Crystal; Space group; Case; Method; Remark; Result
BiSb3Te6; Cm; -; r2SCAN+rVV10; -; energy above the hull (EAH) 1 meV/atom
La4Al2O9; P21/c; Co on Al's site, site 4e at 0.15 0.19 0.62; r2SCAN with HSE06 band edges; -; (+2/+1) charge transition level above the VBM 0.60 eV
Ag2GeO3; P2_12_12_1, #19; substitutional vanadium impurity at the Ge site, in equilibrium with the host's decomposition products; r2SCAN with HSE06 band edges; -; E_form at the VBM (q = +1) -0.26 eV
strontium gold fluoride (SrAu2F8); I422, #97; -; DFT (r2SCAN); -; "Sr RMS displacement per axis at 0 K 0.044 angstrom; Au RMS displacement per axis at 0 K 0.036 angstrom; F RMS displacement per axis at 0 K 0.070 angstrom"
Mg2VSbO6; R3, #146; -; r2SCAN with spin–orbit coupling; -; "orbital magnetic moment of vanadium with spins along [−0.10 −0.04 1] -0.027 Bohr magnetons; orbital magnetic moment of vanadium with spins along [0.12 1 0] -0.035 Bohr magnetons"
YTi2Co3; P4/mmm; -; r2SCAN with spin–orbit coupling; -; "mL(Y) with spins along the c direction -0.007 Bohr magnetons; mL(Ti) with spins along the c direction -0.012 Bohr magnetons; local orbital moment on Y for spin quantisation along the a axis -0.005 Bohr magnetons; local orbital moment on Ti for spin quantisation along the a axis -0.015 Bohr magnetons"
strontium yttrium sulfide (SrY2S4); Cmcm, #63; p-type transport; r2SCAN with spin–orbit coupling; -; peak thermoelectric power factor per relaxation time at 600 K 17 ×10¹⁰ W/(m K² s)
Hf33.33O66.67 glass; -; substitutional S impurity at the O site, site-averaged, EF at the VBM, relative to orthorhombic S8 and O2 molecules; DFT (r2SCAN); "the same calculation in HSE06 failed its lab check; a learned potential made the glass"; defect formation energy E_f in the +2 charge state 1.09 eV